Computed values

Q: What does r2SCAN+rVV10 give for AgBa2Bi4Zn3 (P-4m2)?
A: The CIELAB lightness L* is 76, the a* (CIELAB colour) is -1, the b* (CIELAB color) is -2 and the metric chroma C*ab is 2.

Task: estimate the r²SCAN result for C4NbTa2Ti (P2/m) (remark: metallic, and in good metals electrons carry most of the heat).
Answer: bulk-to-shear modulus ratio 1.39, speed of longitudinal sound waves 7.64 km/s, vt 4.63 km/s, vm 5.11 km/s, Debye temp. 686 K and minimum lattice thermal conductivity 1.9 W m-1 K-1